RuMn4Ge3 (P-31m, trigonal) by DFT-r2SCAN -> D_calc 7.72 g/cm³, formation energy with respect to competing phases 4 meV/atom, E_coh 4.09 eV per atom, electronic DOS g(EF) 0.42 per eV per atom
Sn15Fe48Ti (Fmm2, orthorhombic) by DFT-r2SCAN -> D_calc 8.31 g/cm³, formation energy with respect to competing phases 83 meV/atom, E_coh 4.27 eV per atom, electronic DOS g(EF) 0.55 per eV per atom